Crystal  Space group  System  Functional  Remark  Result  measured
GeSc₄SnTe₈  C222, #21  -  PBE  -  density 5.458 g/cc; mean nearest-neighbour (NN) spacing 2.907 Å; a 8.445 Å; b-axis lattice constant 11.87 Å; c-axis lattice parameter 8.450 Å; mean Ge–neighbor distance (6 nearest neighbors) 2.947 Å  -
YSc3O6  R3  Sn substituting for Sc (site 1 of 3), 1 in 12  PBEsol  -  a 5.515 Å; c-axis lattice parameter 14.52 Å; average of the 6 shortest interatomic distances from the doping site 2.208 Å; atomic volume change ΔΩ/Ω0 1.800 %  -
Li₂Si (lithium silicide)  R3̄m, #166  neutral missing Li atom (V_Li) (13-fold site), 24-atom supercell, Si-rich conditions  revPBE  doubtful: it includes the strain energy of another functional's geometry  defect formation energy 0.76 eV  -
GeNV₃  Cmcm, #63  -  WC  -  mean density of states in a window of roughly ±0.2 eV centred on EF 0.764 states/eV per atom  -
AlGaAs2  P4/mmm  -  PBEsol  -  bulk modulus B 87 GPa  -
MoReS₃Te  P3m1, #156  Se at the Te position (Se_Te), 1 of 4 replaced  PBE  -  mean density of states in a window of roughly ±0.4 eV centred on EF 0.243 states/eV per atom  -
Ag  Fm-3m  Pd substituting for Ag, 12.5% Pd  r2SCAN+SOC  doubtful  mean density of states in a window of roughly ±0.4 eV centred on EF 0.254 states/eV per atom  -
ordered Mg₀.₂Zn₀.₈Te  R3m, #160  (112̄0)-oriented surface, 8.8 Å thin film  PET-OMAD-S (machine-learned potential)  -  surface energy per unit area 0.30 J m-2  -
CsRbI2  R-3m  -  PBE  -  cell volume per atom 56.3 A^3/atom  -
Mg₃N₈Si₄Zn  P1, #1  -  PET-MAD-S 1.6 (machine-learned potential)  -  Hill-averaged shear modulus GH 112.8 GPa; Hill-averaged Young's modulus 279.1 GPa; highest phonon frequency at q = 0 for the cell used in the calculation 944.7 cm^-1; alloy formation enthalpy from the Pna21 parent compounds ZnSiN₂ and MgSiN₂ -1.813 meV atom⁻¹; νH 0.237; polycrystalline longitudinal elastic wave velocity vl 9.572 km/s  -
ordered ZnS₀.₅Te₀.₅  P3m1, #156  (112̄0)-oriented surface, 4.0 Å thin film  PBE  -  ionization potential (IP) 5.80 eV  -
InAlSbAs  P3m1  (11-20) surface, 6.6 Å film  PBE  -  electron affinity (EA) 4.31 eV  -
ordered Ta₀.₅Nb₀.₅N  P6̄m2, #187  -  r2SCAN+SOC  doubtful: it includes the strain energy of another functional's geometry  formation energy from the elements -1.27 eV/atom  -
BiSbSeTe2  Cm  (010) surface, 6.4 Å film  PBEsol  -  work function φ 4.66 eV  -
TiNbO₄ (titanium niobium oxide)  Imm2, #44  (100)-oriented surface, 5.9 Å thin film  PBEsol  -  surface energy per unit area 0.43 J m-2  -
PtNiSi₂ (platinum nickel silicide)  Pmc2₁, #26  (010)-oriented surface, 11.7 Å thin film  r2SCAN  -  work function φ 4.71 eV  -
SSeZr  P3m1, #156  atomically thin sheet, thickness 1 layer  vdW-DF-C09  -  calculated band-gap energy 0.59 eV  SSeZr (P-3m1): band gap 1.46 eV (single crystal, n-type, approximate)
Sc-Al compound Sc₂Al  P6₃/mmc, #194  (112̄0)-oriented surface, 9.8 Å thin film  PBE  -  work function φ 3.70 eV  -
AlGa₃N₃P  Cm, #8  (010)-oriented surface, 8.3 Å thin film  r2SCAN+rVV10  -  electron affinity (EA) 3.66 eV  -
CdSTe₅Zn₅  P3m1, #156  Cu at the Cd position (Cu_Cd), 1 of 4 replaced  r2SCAN  -  a 4.255 Å; c-axis lattice parameter 21.14 Å; average of the 4 shortest interatomic distances from the doping site 2.559 Å; atomic volume change ΔΩ/Ω0 -1.670 %  -
FeB-type hafnium monosilicide  -  (100)-oriented surface, 3.5 Å thin film  rVV10  doubtful: it includes the strain energy of another functional's geometry  surface energy per unit area 2.45 J m-2  -
As₂BrClMg₄  P2/m, #10  -  r2SCAN  doubtful: it includes the strain energy of another functional's geometry  alloy formation enthalpy from the R3̄m parent compounds Mg₂AsBr and Mg₂AsCl 2.770 meV atom⁻¹  -
beta-cobalt aluminide  -  (110)-oriented surface, 10.1 Å thin film  MEAM (force field)  -  surface energy per unit area 1.77 J m-2  -
PtS₃Se₃Sn₂  Cm, #8  atomically thin sheet, 2-layer-thick film  HSEsol  doubtful  ionization potential (IP) 6.28 eV  -